Calculated properties

ZrCuSiAs-type AsLaMnO(100) surface (space group #129) (top layer AsLaMnO, then AsLaMnO) was studied in r2SCAN, where its height of occupied surface states above the valence-band maximum (VBM) equals 0.24 eV and its directionally averaged tensile surface stress equals -0.1 N/m.
A random alloy of Hf0.35Zr0.65Se3 (space group P21/m) was studied in HSE06, where its band gap to the lowest conduction band at (0.5, 0, −0.5) on the Brillouin zone boundary equals 1.08 eV and its band gap to the lowest conduction band at (0, 0, 0.5) on the Brillouin zone boundary equals 1.31 eV.
A statistically disordered mixed crystal of BAs0.246P0.754 (space group #216) was studied in HSE06, where its calculated energy band gap equals 1.9 eV.
A statistically disordered mixed crystal of ZrSi0.5Ge0.5 (space group #62) was studied in r2SCAN, where its heat of formation equals -0.9 eV atom⁻¹.
Within r2SCAN+rVV10, C12H12BIN8Pb (space group P-1) is found to have an E_vac − E_CBM (monolayer) of 0.86 eV, a vertical distance between the top and bottom atoms of a layer of 11.29 Å, a layer-to-layer distance in the crystal of 10.06 Å and a shortest interlayer contact of 2.43 Å.
The (100) surface of Pt2GaSn (space group P21/m) (ending in Ga over Sn) was studied in r2SCAN, where its directionally averaged tensile surface stress equals -0.2 N/m.
Within r2SCAN+rVV10 with HSE06 band edges, a Se-on-Cd antisite defect in Cd3MgSe4 (space group #215) (in the growth regime where the defect forms most readily) is found to have a ΔH_f (E_F = E_VBM + E_g/2) of 1.71 eV.
Within r2SCAN+rVV10, AuITe (space group #14) is found to have an E_vac − E_CBM (monolayer) of 4.83 eV, a vertical distance between the top and bottom atoms of a layer of 4.68 Å, a layer-to-layer distance in the crystal of 7.02 Å and a shortest interlayer contact of 3.64 Å.
H at an interstitial site in scandium aluminate perovskite (space group #62) (in the growth regime where the defect forms most readily) was studied in r2SCAN with HSE06 band edges, where its ΔH_f (E_F = E_VBM + E_g/2) equals 1.92 eV.
GeN4SiZn2(100) surface (space group #4) (top layer ZnGeN, then N, from the bulk band edges) was studied in r2SCAN, where its IP equals 6.2 eV.
Within DD-RSH-CAM, N vacancy in Ca3AsN (space group Pnma) (remark: further charges may be stable) is found to have a double donor level (2+/+) above E_v of 0.95 eV, a double donor level (2+/+) below E_c of 0.97 eV, a donor level (+/0) above E_v of 1.92 eV and a donor ionization energy (+/0) of 0.00 eV.
Within r2SCAN, the (001) surface of Al2SiO (space group I-42d) (ending in half a plane of Al over SiO) is found to have a directionally averaged tensile surface stress of 0.1 N/m.
An O-site vacancy in Ba2O6SrTe (space group #148) (in the growth regime where the defect forms most readily) was studied in r2SCAN with HSE06 band edges (remark: further charges may be stable), where its defect formation energy at the valence band maximum (q = +2) equals -3.41 eV, its defect formation energy at the valence band maximum (q = +1) equals -0.86 eV and its defect formation energy at the valence band maximum (q = 0) equals 1.67 eV.
N replacing S in Cu3S8Ta2Tl3 (space group #5) (crystallographic site 4c, frac. coords. [0.17, 1.0, 0.93]) was studied in HSE06 (remark: further charges may be stable), where its acceptor ionization energy (0/-) equals 0.39 eV and its acceptor level (0/-) below E_c equals 2.23 eV.
Within r2SCAN+rVV10 with HSE06 band edges, C replacing As in Al4As3Sb (space group #215) (in the growth regime where the defect forms most readily) is found to have a ΔH_f (E_F = E_VBM + E_g/2) of 1.41 eV.
A S-site vacancy in chalcopyrite silver gallium sulfide (space group #122) was studied in HSE06, where its transition level (2+/0) above E_v equals 0.83 eV, its transition level (2+/0) below E_c equals 1.45 eV, its acceptor ionization energy (0/-) equals 1.89 eV and its acceptor level (0/-) below E_c equals 0.39 eV.